Computed values

BaHgSe2 (space group R-3m) was studied in r2SCAN (remark: without LO-TO splitting), where its highest phonon wavenumber at q = 0 (without LO–TO splitting) equals 255 cm-1. Within PET-MAD-S 1.6 (machine-learned potential), AlCuTi2 (space group Pmmm) (remark: without LO-TO splitting) is found to have a highest phonon wavenumber at q = 0 (without LO–TO splitting) of 346 cm-1.